| crystal | system | theory | remark | result |
|---|---|---|---|---|
| bare W(110) slab | P atom (bonded to 4 W of the surface) of reacted PCl3 (split into P (on W) and 3 × Cl (on W)), coverage 0.88 per nm² | PBEsol ΔSCF on r2SCAN+rVV10 geometries | its lab check passed, but had no case like this; other products may be lower | BE(P 2p3/2) relative to the Fermi edge with single-line experimental calibration 128.38 eV |
| nitrided GeO2 on (001) germanium | added P atom (bonded to 3 O at 1.60 to 1.64 Å; 5.1 Å into the amorphous GeO2 from the interface) at a Ge dangling bond (backed by three O) with P in place of the Ge (charge 0; 5.1 Å into the amorphous GeO2 from the interface) in a stack | HSE06 ΔSCF | atoms' shifts narrowly missed their lab check; one small model of the interface | Ge-VBM-referenced P 2p3/2 binding energy Eb with single-line calibration to experiment 132.02 eV |